DFT results

Q: What does RPBE give for a chromium-vacancy complex (V_Ta–Cr_Ta) in bcc tantalum (most stable configuration on the diffusion path) (remark: the same calculation in PBEsol missed its lab check)?
A: The V_rel is -14.9 Å³.